First-principles data

At the r2SCAN+rVV10 level, the (110) Al3CuAg3 surface [No. 107] (film thickness 10.5 Å) (remark: doubtful: the k-mesh, or the interpolation on it, may be too coarse) shows a work function of 4.53 eV. According to r2SCAN+rVV10, the (100) surface of Y2Sc2AlN5 [C2/m] (14.1 Å film) has a work function of 2.93 eV. At the r2SCAN+D3(BJ) level, Li_Zn in a sheet of zinc indium selenide (ZnIn2Se4) (substituted fraction x = 1/4) (remark: doubtful) shows a work function of 6.79 eV. At the r2SCAN level, a (001)-cut slab of In3Au4Pd2 (about 8 Å thick, orientation given in the ordered crystal's axes, with tin in place of the outermost indium) shows a work function of 4.62 eV. At the HSE06 level, a (100) slab of diiron boride (Fe2B) [No. 140] (film thickness 10.0 Å) (remark: doubtful) shows a work function of 3.29 eV. Measurements on Fe2B (I4/mcm) find a work function of 3.3 eV. At the WC level, the (10-10) InMg5 surface [No. 155] (film thickness 9.5 Å) shows a work function of 3.12 eV. At the r2SCAN level, the (110) RuMnCrSb surface [No. 216] (film thickness 8.6 Å) (remark: doubtful) shows a work function of 4.24 eV. According to r2SCAN, the (10-10) surface of MgAu2AgAl2 [P-3m1] (11.6 Å film) has a work function of 4.73 eV. At the LDA level, a (100)-cut slab of AgPd8 (≈8-Å-thick layer, film plane {110} in the underlying cubic frame, outermost Pd exchanged for Pt) shows a work function of 5.42 eV. At the HSE06 level, a (101)-cut slab of CaGe3 (thickness ≈ 13 Å, Sn substituted for the outermost Ge) shows a work function of 4.03 eV. According to r2SCAN, a (010) film of ZrTaC2 (about 9 Å thick) has a work function of 3.42 eV. According to HSE12s, the (101) Ni8P surface [No. 139] (film thickness 9.4 Å) (remark: doubtful) has a work function of 4.07 eV. At the HSE06 level, the (110) CuAu2Sc3 surface [No. 123] (film thickness 11.7 Å) shows a work function of 3.74 eV. According to HSE12, a (100)-cut slab of Co2ZrP2 (~7 Å thick, indexed on the ordered crystal's axes) (remark: doubtful) has a work function of 4.47 eV. At the PBEsol level, the (100) TiZrN surface [No. 31] (film thickness 4.7 Å) shows a work function of 3.44 eV. According to PBEsol, the (101) CoIrTa4 surface [No. 124] (film thickness 7.8 Å) has a work function of 4.48 eV.